First-principles data

* gaseous Cr(CO)4(CNMe), name: tetracarbonyl(methyl isocyanide)chromium: ωB97M-V//ωB97X-D3(BJ) Cr 3d share of the orbital emptied by vertical ionization 72 %, O 2p share of the orbital emptied by vertical ionization 13 %, C 2p share of the orbital emptied by vertical ionization 9 %, root-mean-square radius of the orbital emptied by vertical ionization 1.6 Å